Calculated properties

According to r²SCAN+rVV10, the (010) surface of AgBSe2 (C2/c) (ending in 2 Se over Ag, from the bulk band edges) has a conduction band minimum below the vacuum level of 3.95 eV.